Computed values

SrBON (R-3c, no. 167) | r2SCAN | formation energy: -2.16 eV per atom
Ba7ZrN6 (Pbcn) | r2SCAN | formation energy: -0.85 eV per atom
CaNiRuB2 (C2/c, no. 15) | r2SCAN | formation energy: -0.43 eV per atom
TiSn2O4 (Pbam, no. 55), without spin polarization | r2SCAN+rVV10 | formation energy: -2.26 eV per atom
Ba3Lu2O6 (Cmce, no. 64) | r2SCAN | formation energy: -3.27 eV per atom
MgRhSb (F-43m) | r2SCAN | formation energy: -0.57 eV per atom
Tb5Ru2Te2 (Cmce, no. 64) | r2SCAN | formation energy: -0.92 eV per atom
CaCu3Pt4O12 (Im-3, no. 204) | r2SCAN | formation energy: -0.93 eV per atom
Fe4Zn (I4/m) | r2SCAN | formation energy: 0.02 eV per atom
ScBC (P6_3/mmc, no. 194) | r2SCAN | formation energy: -0.65 eV per atom
Ag3PbF6 (R-3, no. 148) | r2SCAN | formation energy: -1.58 eV per atom
YMg2Pt (Cmcm, no. 63) | r2SCAN | formation energy: -0.76 eV per atom
Ba2Au3Zn (Imm2, no. 44) | r2SCAN+rVV10 | formation energy: -0.67 eV per atom
AgScS2 (R3m, no. 160) | r2SCAN | formation energy: -1.43 eV per atom
KH2PO3S (Cm, no. 8) | HSE06+D3 | formation energy: -1.63 eV per atom
thorium tritelluride (ThTe3) (P2_1/m, no. 11) | HSE06+D3 | formation energy: -1.13 eV per atom
CaCo2O4 (I4_1/a, no. 88) | r2SCAN+U+rVV10 | formation energy: -1.76 eV per atom
stannite Cu2ZnSiTe4 (I-42m, no. 121) | HSEsol | formation energy: -0.29 eV per atom
CaZnO2 (Pmc2_1, no. 26) | HSE06 | formation energy: -2.18 eV per atom
Cu3AsTe4 (I-42m, no. 121) | r2SCAN+rVV10 | formation energy: -0.04 eV per atom
Fe3Mo5N8 (C2/m) | r2SCAN | formation energy: -0.43 eV per atom
HfRh2Au (P4/mmm) | r2SCAN | formation energy: -0.75 eV per atom
KLa2NbO6 (C2/m) | r2SCAN | formation energy: -3.31 eV per atom
Zr4Ta2C5 (C2/m, no. 12) | r2SCAN | formation energy: -0.92 eV per atom
Fe4Co8Ga3Ge (R-3m, no. 166) | r2SCAN | formation energy: -0.25 eV per atom
tetragonal zinc orthotitanate | r2SCAN+rVV10 | formation energy: -2.40 eV per atom; vs experimental value: formation enthalpy = -1649.8 kJ/mol (tetragonal, 298 K)
HfCoGe (P-62m, no. 189) | r2SCAN | formation energy: -0.63 eV per atom
Zr4Co2In4Sn (P2/m, no. 10) | r2SCAN | formation energy: -0.41 eV per atom
Bi4Ga2S9 (P-3c1, no. 165) | HSE06+D3 | formation energy: -0.41 eV per atom
V3WAl2C2 (P3m1, no. 156) | r2SCAN | formation energy: -0.46 eV per atom
TmPdGa (Pnma) | r2SCAN | formation energy: -0.96 eV per atom
Pt7Cu (Fm-3m, no. 225) | r2SCAN | formation energy: -0.08 eV per atom